[r²SCAN-D4//ωB97X-D3(BJ)] gaseous Si(CH2Ph)F3, name: (benzyl)trifluorosilane (remark: not checked against measurements; the ion is at best metastable): vertical detachment energy (VDE) of the anion = 1.59 eV
[PBE0-D3(BJ)//ωB97X-D3(BJ)] gaseous Rh(OH), name: hydroxorhodium (remark: not checked against measurements; a ground state's spin is unsure; not a one-electron transition, so may not be a spectrum's first strong band): vertical detachment energy (VDE) of the anion = 1.07 eV
[r²SCAN-D4//ωB97X-D3(BJ)] gaseous GeMe3Cl, name: chlorotrimethylgermane (remark: not checked against measurements; the ion is at best metastable): vertical detachment energy of the anion (weakly bound fragments) = 3.21 eV
[CCSD(T)//ωB97X-D3(BJ)] gaseous ZrClI, name: chloroiodozirconium (remark: not checked against measurements; a ground state's spin is unsure; probably a little low, as the bonds to iodine come out too short): vertical detachment energy (VDE) of the anion = 1.65 eV
[r²SCAN-D4//ωB97X-D3(BJ)] gaseous Al(NH3), name: amminealuminium (remark: not checked against measurements): vertical detachment energy of the anion (weakly bound fragments) = 0.73 eV
[r²SCAN-D4//ωB97X-D3(BJ)] gaseous RhHCl2, name: dichlorohydridorhodium (remark: not checked against measurements): vertical detachment energy (VDE) of the anion = 3.36 eV
[PBE0-D3(BJ)//ωB97X-D3(BJ)] gaseous Ta(SH), name: (sulfanyl)tantalum (remark: not checked against measurements): vertical detachment energy (VDE) of the anion = 1.11 eV
[B2GP-PLYP-D3(BJ)//ωB97X-D3(BJ)] gaseous FeOCl, name: chlorooxoiron (remark: not checked against measurements): vertical detachment energy (VDE) of the anion = 2.53 eV
[PBE0-D3(BJ)//ωB97X-D3(BJ)] gaseous ZrF, name: zirconium monofluoride (remark: not checked against measurements): vertical detachment energy (VDE) of the anion = 1.02 eV
[CCSD(T)//ωB97X-D3(BJ)] gaseous C2HF, name: fluoroacetylene (remark: not checked against measurements; the ion is at best metastable): vertical detachment energy (VDE) of the anion = 1.02 eV
[r²SCAN-D4//ωB97X-D3(BJ)] gaseous Ir(thd)(CO), name: carbonyl(2,2,6,6-tetramethyl-3,5-heptanedionato)iridium (remark: not checked against measurements; an electronic state is unsure): vertical detachment energy (VDE) of the anion = 2.34 eV
[B2GP-PLYP-D3(BJ)//ωB97X-D3(BJ)] gaseous YCl3(SMe2), name: trichloro(dimethyl sulfide)yttrium (remark: not checked against measurements; not a one-electron transition, so may not be a spectrum's first strong band): vertical detachment energy of the anion (weakly bound fragments) = 4.85 eV
[PBE0-D3(BJ)//ωB97X-D3(BJ)] gaseous GeHMe2Cl, name: chlorodimethylgermane (remark: not checked against measurements; the ion is at best metastable): vertical detachment energy (VDE) of the anion = 2.06 eV
[B2GP-PLYP-D3(BJ)//ωB97X-D3(BJ)] gaseous AlF3(PMe3), name: trifluoro(trimethylphosphine)aluminium (remark: not checked against measurements; the ion is at best metastable): vertical detachment energy of the anion (weakly bound fragments) = 2.44 eV
[ωB97M-V//ωB97X-D3(BJ)] gaseous BCl2(NH2), name: aminodichloroborane (remark: not checked against measurements; the ion is at best metastable): vertical detachment energy (VDE) of the anion = 0.64 eV
[ωB97M-V//ωB97X-D3(BJ)] gaseous Si(tBu)F3, name: (tert-butyl)trifluorosilane (remark: not checked against measurements; the ion is at best metastable): vertical detachment energy (VDE) of the anion = 1.51 eV
[ωB97M-V//ωB97X-D3(BJ)] gaseous CF3COF, name: trifluoroacetyl fluoride (remark: not checked against measurements): vertical detachment energy (VDE) of the anion = 1.85 eV
[r²SCAN-D4//ωB97X-D3(BJ)] gaseous FeCpEt(CO), name: carbonyl(cyclopentadienyl)(ethyl)iron (remark: not checked against measurements): vertical detachment energy of the rearranged anion = 1.31 eV
[B2GP-PLYP-D3(BJ)//ωB97X-D3(BJ)] gaseous PdF3, name: palladium trifluoride (remark: not checked against measurements; spin-contaminated): vertical detachment energy (VDE) of the anion = 5.29 eV
[B2GP-PLYP-D3(BJ)//ωB97X-D3(BJ)] gaseous InMe3(NMe3), name: trimethyl(trimethylamine)indium (remark: not checked against measurements; the ion is at best metastable): vertical detachment energy of the anion (weakly bound fragments) = 1.04 eV
[PBE0-D3(BJ)//ωB97X-D3(BJ)] gaseous HC3N, name: cyanoacetylene (remark: not checked against measurements): vertical detachment energy (VDE) of the anion = 1.38 eV
[B2GP-PLYP-D3(BJ)//ωB97X-D3(BJ)] gaseous FeO(OH)2, name: dihydroxooxoiron (remark: not checked against measurements): vertical detachment energy (VDE) of the anion = 3.73 eV
[CCSD(T)//ωB97X-D3(BJ)] gaseous MoO(NH2)2, name: diamidooxomolybdenum (remark: not checked against measurements): vertical detachment energy (VDE) of the anion = 1.13 eV
[r²SCAN-D4//ωB97X-D3(BJ)] gaseous ZnCl(dmp), name: chloro(3-dimethylaminopropyl)zinc (remark: not checked against measurements; the ion is at best metastable): vertical detachment energy (VDE) of the anion = 0.95 eV